DFT results

compound; symmetry; system; functional; remark; calculated smallest direct gap [eV]; measured
TaNiGa; F-43m, cubic; -; HSE06 hybrid DFT; -; 0.483; -
SnTeS4; P-1, triclinic; -0.5% (100) biaxial strain; GW (G0W0 from r2SCAN); -; 1.501; -
copper aluminum ditelluride; I-42d, tetragonal; -; HSE06 hybrid DFT; -; 2.211; band gap 2.06 eV (chalcopyrite, 300 K)
As5P; -; 2D sheet, biaxial in-plane strain ε = +3%; r2SCAN meta-GGA; doubtful: it relaxed to a cell whose proportions differ from the given one's by over 8%; 1.166; -